BaAgGaGe2 [I-4m2], Zn substituting for Ga, 1 in 5 / BEEF-vdW / average DOS within approximately ±0.4 eV of the Fermi level 0.317 states/eV per atom
Th5Pb3 [P63/mcm], Zr substituting for Th (8-fold site), 1 in 20 / PBEsol / average DOS within approximately ±0.4 eV of the Fermi level 0.963 states/eV per atom
W2MoN3 [P-6m2, hexagonal], substitutional sulfur impurity at the nitrogen site (S_N) (next to 6 W), 1 in 12 / rVV10 / average DOS within approximately ±0.4 eV of the Fermi level 0.535 states/eV per atom
AgInSn2 [P4/mmm, tetragonal], substitutional lead impurity at the silver site (Pb_Ag), 1 in 9 / PBEsol / average DOS within approximately ±0.4 eV of the Fermi level 0.404 states/eV per atom